Computed values

At the r2SCAN+rVV10, against HSE06's band edges level, a H interstitial defect (H_{i}) in K3SbS4 (space group Cmc2_1) shows a deepest defect level measured from the nearest band edge of 1.50 eV, an EC − ED of 1.50 eV and an acceptor level of interstitial hydrogen above the valence-band maximum of 1.94 eV.

At the HSE06 level, double perovskite Cs2NaScCl6 (space group Fm-3m) shows a calculated direct band gap of 5.55 eV.

At the HSE06 level, LuPS4 (space group P-1) shows a calculated direct band gap of 3.19 eV.

At the r2SCAN+rVV10 level, AcSnI (space group P-3m1) shows a magnetic moment of 0.0 Bohr magnetons per atom.

At the r2SCAN level, Sc2Al12H (space group Cmmm) (no spin) shows a density of 2.92 g/cm³, a cohesive energy per atom of 3.74 eV/atom and a Fermi-level density of states of 0.369 per eV per atom.

According to r2SCAN, AlN: AlN with 2 C and 1 H added, structure 8a3ea8 has an energy referenced to the starting point of -0.47 eV.

At the r2SCAN level, Sr3CaTiO6 (space group R-3c) shows a formation energy per atom of -3.2 eV/atom.

At the r2SCAN level, Ba2MgTeO6 (space group Fm-3m) shows a cell volume per atom of 13 Å3/atom.

According to r2SCAN, IrPtSi (space group Pnma) has a density of 16.29 g/cm³, an energy relative to competing phases of 174 meV atom⁻¹, a cohesive energy per atom of 6.39 eV/atom and a Fermi-level density of states of 0.44 per eV per atom.

According to r2SCAN, Ba2SmSbO6 (space group Fm-3m) (remark: 4f moments left out) has a magnetic moment of 0.0 Bohr magnetons per atom.

At the PBE level, ScV4 (space group P4/nmm) (no spin) shows a formation energy per atom of 0.1 eV/atom.

According to RPBE, the (103) surface of HoNi2P2 (space group I4/mmm) has a ΔE_H (RPBE) of 0.31 eV.